DFT results

ordered Ba2.5Sr3.5ScInIr2O12 (P2), spin-unpolarized by r²SCAN => calculated energy gap 2.14 eV